Simulation summary

Crystal	Space group	System	Functional	Remark	Result
gas-phase reaction Ge(SH)4 → Ge(SH)3 + SH	-	-	a collision-limit estimate on PBE0-D3(BJ)	not checked against measurements	log10 of the upper limit to the high-pressure-limit rate constant (s⁻¹) at 200 °C -14.4; log10 of the upper limit to the high-pressure-limit rate constant (s⁻¹) at 300 °C -8.8; log10 of the upper limit to the high-pressure-limit rate constant (s⁻¹) at 400 °C -4.8
amorphous Si3N4 with 4.3 NH2 and 4.3 NH per 100 Å² of surface	-	reaction [C4H8O]* + Mo(PhEt)2 → [C4H8O]Mo(PhEt)* + PhEt (Mo(PhEt)2 = bis(ethylbenzene)molybdenum) at a full inhibitor layer of butanal (bound by butanal → C4H8O*; 0.9 per nm²), 1.16 nm² cell	optB88-vdW//r²SCAN+rVV10	not checked against measurements; from a constrained structure, not a true saddle; its edge-sharing tetrahedra may be unusually reactive; one patch of a glass that a learned potential made; the slab has a lower form	transition-state level, with the zero of energy at the separated reactants 0.68 eV
monoclinic ZrO2	P21/c	vacancy of O next to a vacancy of O, charge -1, spin 1/2, on the O site with 4 Zr at a mean 2.21 Å and the O site with 4 Zr at a mean 2.21 Å, about Ci symmetry, nucleus: Zr with 7 O at 2.05 to 2.28 Å, 4.07 Å from the atom with the most spin, mean of 2 alike	HSE06	hardly checked against measurements for such a metal; much of the isotropic part may be the PAW potential's error; the isotropic part is numerically unsure by about 3 MHz; the orbital term is left out, and may be large; the isotropic part lacks core polarization	⁹¹Zr isotropic hyperfine coupling constant -2.45 MHz
clean (110) face of InP	-	reaction CBr4(g) → CBr3* + Br* (dissociative adsorption; CBr3 goes to the P atom and Br to the In atom) at two top atoms that surface each other across a trough (bare In and bare P), 1.47 nm² cell	transition-state theory on RPBE//r²SCAN+rVV10	r2SCAN+rVV10 missed its lab check on barriers; its electronic state is in doubt	log10(rate/s⁻¹) per free site from the gas at 1 Torr, 400 °C -6.0; log10(rate/s⁻¹) per free site from the gas at 1 Torr, 550 °C -4.5; log10(rate/s⁻¹) per free site from the gas at 1 Torr, 700 °C -3.3
magnesium–zirconium neutral-atom pair in isolation	-	lowest electronic state found, spin-unrestricted	scalar-relativistic LDA	unlike r2SCAN's	N↑ − N↓ at 1 Å separation 0.00; N↑ − N↓ at 1.4 Å separation 0.00; N↑ − N↓ at 1.5 Å separation 0.00; N↑ − N↓ at 1.8 Å separation 0.00
gas-phase dissociation TiCp(NMe2) → TiCp + NMe2	-	-	ωB97M-V//ωB97X-D3(BJ)	not checked against measurements; a ground state's spin is unsure	BDE(0 K) 3.67 eV
otherwise H-covered Si(001)-2×1	-	band of the scissor of GeH2 bonded to two Si (one mode per cell) at the reacting site before the step Cl* + H* → HCl(g) (with one atom from each of two neighbouring top atoms that aren't dimerised (SiH-Cl and GeH-H); each site atom also has an outer H), 2.4 nm² cell	PBEsol	not checked against measurements	out-of-plane IR intensity per cell 12 km/mol
Ru(0001), with a full layer of H in fcc hollows	-	Xe atom (no bond to the surface) of reacted XeF2 (split into Xe (with no bond to the surface), F (on Ru) and HF (with H from the slab, with no bond to the surface)), coverage 0.99 per nm²	r²SCAN+rVV10	other products may be lower	vertical position with respect to the top non-H surface atom prior to adsorption 4.1 Å
C	Fd-3m	under a constant hydrostatic pressure of 8 GPa, in tension along [100], other stresses relaxed, stress and strain counted from the hydrostatic state	r2SCAN	-	deformation enthalpy at 30% elongation 1363.6 meV/atom; deformation enthalpy at 32.5% elongation 1559.9 meV/atom; deformation enthalpy at 35% elongation 1762.1 meV/atom; deformation enthalpy at 37.5% elongation 1968.8 meV/atom; deformation enthalpy at 40% elongation 2177.9 meV/atom; deformation enthalpy at 42.5% elongation 2386.4 meV/atom
gas-phase dissociation SnCl2(SMe2) → SnCl2 + Me2S	-	-	PBE0-D3(BJ)//ωB97X-D3(BJ)	not checked against measurements	BDE(0 K) 0.92 eV
a-InGaZnO (In:Ga:Zn = 1:1:2)	-	18 In atoms, defect-free, quenched sample 3	r2SCAN	not checked against measurements; a learned potential made the glass	standard deviation of the initial-state In 1s core-level shift across atoms 0.29 eV; lowest initial-state In 1s BE shift relative to the site average -0.65 eV; highest initial-state In 1s binding energy minus the mean for the same atoms 0.40 eV
wurtzite GaN, 180° domain wall, (31-40) wall plane	-	an IDB* with a kink every 3½ cells, whose step moves those kinks, at -3% biaxial strain across the polar axis	r²SCAN+rVV10	not checked against measurements; small changes of the gap are unreliable	theoretical band gap (of a single domain, on the supercell's k-mesh) 2.4 eV; theoretical band gap (with the walls, on the supercell's k-mesh) 2.5 eV; ΔEv (relative to single domain) -0.02 eV; CBM relative to the single-domain CBM 0.07 eV
pristine MgO (100) facet	-	surface Mg atom (bonded to 5 O, and to N of the adsorbate; 0.1 Å above the adsorbate-free surface's top heavy atom) beside intact adsorbed NH3, coverage 0.71 per nm²	r²SCAN ΔSCF on r²SCAN+rVV10 geometries	its calibration, in a metal, may not carry over	Mg 2p3/2 core ionization energy (relative to the vacuum level of the surface with no adsorbate, calibrated using one experimental peak) 53.55 eV
bare (010) surface of β-Ga2O3	-	reaction Ga* + 3 Hacnac(g) → Ga vacancy holding 3 H + Ga(acnac)3(g) (acnac = 4-iminopent-2-en-2-olate) at a top Ga atom (originally bonded to 3 O), 1.37 nm² cell	ωB97M-V//r²SCAN+rVV10	r2SCAN+rVV10 missed its lab check on which materials etch; the surface is metastable, as it has a lower form	ΔE_overall per atom removed -3.56 eV
Mg monomer on Ni(111)	-	-	RPBE	the same calculation in r2SCAN+rVV10 missed its lab check on barriers	lowest hopping diffusion barrier 0.033 eV
an O vacancy near the interface of amorphous SiO2 on amorphous InGaZnO4 (model 2)	-	5.5 Å into the amorphous InGaZnO4 from interface 2, at a site bonded to 3 Ga + 1 In, Fermi level at the VBM of amorphous InGaZnO4, against O2 molecules	HISS	one site in one model; not converged with the cell's size; a lower structure may be missing; not checked against measurements	formation energy (q = +2) -3.36 eV
InGaZnO4 with an amorphous structure	-	O atom (bonded to 2 Ga and 1 Zn; 3.46 Å from the defect) at an O vacancy (charge 0; the missing O was bonded to 1 Ga and 2 Zn; nearest metals Zn at 1.6 Å, Ga at 1.7 Å, Zn at 1.8 Å, Zn at 2.7 Å and Zn at 3.3 Å)	r2SCAN	not checked against measurements; a learned potential made the glass; with the core hole its sign may differ	initial-state O 1s core-level binding energy shift relative to the O average in the defect-free film 0.18 eV; O 1s binding energy shift in the initial-state approximation, relative to the same atom without the defect 0.07 eV
Ga dangling bond (backed by three N) with added F near the interface of SiO2 on the polar faces of Al0.25Ga0.75N	-	0.5 Å into the Al0.25Ga0.75N from interface 1, the metal face, (0001), of Al0.25Ga0.75N against SiO2	HISS	one site in one model; the site was built around H, so may be tight; a lower structure may be missing; the passivant doesn't stay bonded at the defect; the defect moves or rebonds away from this site; not checked against measurements	F binding energy at fixed charge state q = 0 (free-atom reference, positive = bound) 6.39 eV; F binding energy at fixed charge state q = -1 (free-atom reference, positive = bound) 6.40 eV; F binding energy Eb (free-atom reference, EF at the Al0.25Ga0.75N VBM, positive = bound) 2.77 eV; binding energy relative to an isolated F atom with the Fermi level at midgap of Al0.25Ga0.75N (positive = bound) 5.07 eV; BE w.r.t. free F atom (positive = bound, EF at Al0.25Ga0.75N CB edge) 6.40 eV
rhombohedral (R3m) InGaZnO4 in which 1.56% of the O is replaced by H ([H] = 7.7×10²⁰ cm⁻³)	-	crystal with Ga and Zn in separate layers, periodic array of neutral dopants, site beside 1 Ga and 3 Zn, at the undoped r2SCAN lattice, no spin-orbit coupling	TASK on r²SCAN geometries	not checked against measurements; the Fermi level is uncertain	EF relative to the CB edge 0.819 eV
freestanding (100)-oriented HfO2 thin film 6 cation layers thick, cut from the ferroelectric orthorhombic Pca2_1 phase	-	polar axis c, with 2 H2O taken up on each face per 25 Å² cell	r²SCAN on r²SCAN+rVV10 geometries	not checked against measurements; sensitive to the arrangement of H	magnitude of the vacuum-level offset between the two faces 0.01 eV
amorphous In-Ga-Zn oxide (In:Ga:Zn = 1:1:4)	-	O atom (bonded to 1 In, 1 Ga and 2 Zn; 2.62 Å from the defect) at interstitial H (charge -1; as a hydroxyl; nearest metals Zn at 2.3 Å, In at 2.6 Å, Ga at 2.7 Å, In at 2.8 Å and Ga at 2.8 Å)	r2SCAN	not checked against measurements; a learned potential made the glass; it may ionize in a larger cell; metals trap two of the electrons, and in HSE06 such forms are almost never as stable as charge +1; without the cell's charged background, about 0.2 eV higher per unit of positive charge; with the core hole its sign may differ	initial-state O 1s core-level binding energy shift relative to the O average in the defect-free film -0.25 eV; O 1s binding energy shift in the initial-state approximation, relative to the same atom without the defect -0.29 eV
amorphous indium gallium oxide with an atomic In:Ga ratio of 1:1	-	O atom (bonded to 1 In and 3 Ga; 2.46 Å from the defect) at an O vacancy (charge 0; the missing O was bonded to 1 In and 2 Ga; nearest metals Ga at 1.5 Å, Ga at 1.6 Å, In at 2.3 Å, In at 3.5 Å and Ga at 3.6 Å)	r2SCAN	not checked against measurements; a learned potential made the glass; includes a lasting rearrangement of the glass; with the core hole its sign may differ	initial-state O 1s core-level binding energy shift relative to the O average in the defect-free film 0.22 eV; O 1s binding energy shift in the initial-state approximation, relative to the same atom without the defect -0.06 eV
rs-GaN with 12.5% Ge and 4.17% charge-compensating vacancies on the cation sites	-	stress-free, one quasi-random Ga40Ge6N48 cell	r²SCAN+rVV10	this method missed its lab check	energy relative to the wurtzite phase 772.2 meV per formula unit
single Ga adatom on a free-standing h-BN monolayer containing a single N vacancy	-	-	HSE06+rVV10 on r²SCAN+rVV10 geometries	not checked against measurements	activation energy for passing through the sheet from above, starting from the landing site 3.56 eV; crossing barrier from the lower face to the upper face, with the landed adatom as initial state 3.56 eV
PtI4	Pbca	-	optB88-vdW//rev-vdW-DF2	not checked against measurements	ΔHf (from solid Pt and I₂ gas) -0.5 eV per atom
aqueous-phase scission of the boron–oxygen bond in B(OH)2-OB(OH)2 (a molecular model for B2O3) by the OH⁻ ion	-	3 further explicit waters, etchant at 1 mol/L, an alternative to the lowest path found, associative path	LC-ωPBE-D3(BJ)/SMD//B3LYP-D4	this method missed its lab check	Gibbs free energy barrier at 25 °C (largest rise from the reactants or any preceding minimum) 47.8 kJ/mol
wz-Al0.75Sc0.25N with a cation-site Y concentration of 16.7%	-	(0001) film at +1% biaxial strain, one quasi-random Al28Sc12Y8N48 cell	r²SCAN+rVV10	-	volume per cation 24.76 Å³; c/a lattice parameter ratio 1.474; u_avg (wurtzite internal parameter) 0.4064; mean biaxial stress (tension positive) 2.3 GPa
bare TiN(100)	-	C atom (bonded to H, 2 C and Hf; one of 5 alike) of intact adsorbed HfCp(NMe2)3, coverage 0.86 per nm²	r²SCAN ΔSCF on r²SCAN+rVV10 geometries	not checked against measurements; the hole is probably overscreened in this small cell; a charge-transfer final state, so the main line may lie higher	core-level C 1s binding-energy shift (relative to C bonded to H, 2 C and Hf in gaseous HfCp(NMe2)3, after adding the adsorbate-free surface's work function) -1.64 eV; final-state (screening) part of the C 1s shift (relative to C bonded to H, 2 C and Hf in gaseous HfCp(NMe2)3, after adding the adsorbate-free surface's work function) -1.83 eV
reaction of an adsorbed chlorine atom with SiH4* to produce surface-bound SiH3 and HCl species on the Si-terminated C49-TiSi2(021) facet (unit cell with a < c < b)	-	-	rev-vdW-DF2	this method missed its lab check; DFT didn't follow the whole path	activation barrier with respect to the separately adsorbed reactants 0.98 eV
aqueous-phase scission of the silicon–tin bond in Si(OH)3-SnH3 (a molecular model for SiGeSn) by HF	-	3 further explicit waters, etchant at 1 mol/L, associative path	ωB97M-V/C-PCM//B3LYP-D4	this method missed its lab check	Gibbs free energy barrier at 25 °C (largest rise from the reactants or any preceding minimum) 61.2 kJ/mol; log10 of the pseudo-first-order Eyring rate constant per bond in s⁻¹ at 25 °C and 1 mol/L etchant 2.1
BaRu3Sn6	Cmcm	r2SCAN structure, axes c < a < b	r²SCAN + spin-orbit coupling	-	areal ballistic conductance for transport normal to the (001) plane 0.299 ×10¹⁵ S/m²; areal ballistic conductance for transport normal to the (100) plane 0.182 ×10¹⁵ S/m²; areal ballistic conductance for transport normal to the (010) plane 0.0489 ×10¹⁵ S/m²; areal ballistic conductance for transport normal to the (110) plane 0.175 ×10¹⁵ S/m²; areal ballistic conductance for transport normal to the (101) plane 0.282 ×10¹⁵ S/m²; areal ballistic conductance for transport normal to the (011) plane 0.294 ×10¹⁵ S/m²
argon–platinum neutral-atom pair in isolation	-	lowest electronic state found, positive if the Pt end is positive	scalar-relativistic r²SCAN	-	dipole moment at a separation of 2.2 Å -0.84 D; dipole moment at a separation of 2.4 Å -2.04 D; dipole moment at a separation of 2.6 Å -1.60 D; dipole moment at a separation of 2.8 Å -1.19 D